Compound & Symmetry & System & Functional & Result \\
\hline
Zn2BiVO6 & P-1 & - & PBE+U & atomic volume 13.7 A^3/atom \\
tetragonal Li2SrGeS4 & I-42m, tetragonal & +1.6% biaxial strain in (001), no Poisson relaxation & LDA & electron band mass 0.42 m0 \\
trigonal BaSr2MgGe2O8 & P-3m1, trigonal & -3% isotropic strain within the (0001) plane & SevenNet-l3i5 (machine-learned potential) & strain energy 16.43 meV/atom; mean in-plane normal stress in the tension-positive convention -6.416 GPa \\
Ba2TiZrO6 & P4/mmm & at 4.5 GPa & PET-OMAD-S (machine-learned potential) & atomic volume 13.3 A^3/atom \\
tetragonal CsYZr2O6 (cesium yttrium zirconium oxide) & P4/mmm, tetragonal & - & PET-OMat-S (machine-learned potential) & atomic volume 14.4 A^3/atom \\
VCr3C4 & Pmmm & - & PET-OMat-S (machine-learned potential) & bulk elastic modulus 274 GPa \\
trigonal InGa2P3 (indium gallium phosphide) & P3m1, trigonal & in the unit cell of InGa2As3 & PET-OMAD-S (machine-learned potential) & second-order elastic constant C44 30.69 GPa; VRH Poisson's ratio 0.178; polycrystalline longitudinal sound velocity 4.756 km s⁻¹; S-wave velocity of the polycrystalline material 2.977 km s⁻¹; elastic-constant Debye temperature TD 335.7 K \\
monoclinic Hf2Zr2Si3Ge & Pm, monoclinic & +2.4% isotropic strain within the (001) plane & PBEsol & maximum distance from Zr to its first-shell neighbors 2.997 Å; lattice strain perpendicular to the (001) planes -2.041 % \\